Simulation summary

beta-gallium(III) oxide, Ca substitutional on Ga adjacent to a vacant Ga site (CaGa–VGa), on Ga bonded to 4 O at 1.84 Å on average and Ga bonded to 6 O at 2.00 Å on average, magnetization 1 μB per cell at charge +1 and 2 μB per cell at charge 0 / r²SCAN (remark: the same atoms are lower as another defect; the spin is unsure; may be a broken-symmetry spin state; the host also self-traps holes; such energies were too low in their lab check) / vertical hole photoionization energy of the defect in charge state +1: 1.25 eV
monoclinic HfO2 [P21/c], Si on Hf's site next to interstitial H, net spin 1 μB at charge 0 and 0 μB at charge -1 / r²SCAN (remark: one charge is never the lowest (negative U); the host also self-traps holes; such energies were too low in their lab check) / vertical hole photoionization energy of the defect in charge state 0: 4.27 eV
diamond cubic silicon [Fd-3m], substitutional Sn atom adjacent to the Cl interstitial (Sn_{Si}–Cl_{i}), overall spin moment 0 μB when the defect charge is +1, 1 μB when it is 0 / HSE (remark: the pair isn't bound at some charges; depends on the cell's size; such energies were too low in their lab check) / vertical absorption energy for exciting an electron from the defect at charge 0 to the conduction band: 0.13 eV / vertical PL energy, valence band hole captured by the defect at q = 0: 1.01 eV
c-indium(III) oxide, As substitutional on O (AsO), overall spin moment 1 μB when the defect charge is +4, 0 μB when it is +3 / r²SCAN (remark: it has rearranged away from the named sites; one charge is never the lowest (negative U); the host also self-traps holes; such energies were too low in their lab check) / vertical hole photoionization energy of the defect in charge state +4: 1.51 eV